DFT results

r²SCAN gives Ag substituting for Hg (next to 2 Se and 2 Te) in Cd2Hg2Se3Te (P1) (1 in 8) a substitution energy of 0.6 eV.
HSE predicts that Ni-site Mg (MgNi) in 2H-barium nickelate (1 out of 6) (remark: doubtful: it includes the strain energy of another functional's geometry) has a substitution energy of 0.8 eV.
optB88-vdW gives Sb-site Bi (BiSb) (site 3 of 4) in HgGa4Sb4Te (R3m, #160) (1 out of 16) (remark: doubtful: it includes the strain energy of another functional's geometry) a substitution energy of 0.4 eV.
r²SCAN predicts that Zn-site Ga (GaZn) in Sr2Ag3Zn (Fmmm, #69) (1 out of 6) has a substitution energy of -0.2 eV.